Computed values

DFT-r2SCAN run on Rh₃PtIn₂Sb₂ (space group P2/m) finished: formation energy per atom = -0.51 eV atom⁻¹
DFT-r2SCAN run on InMo2N3 (space group P63/mmc) finished: formation energy per atom = -0.46 eV atom⁻¹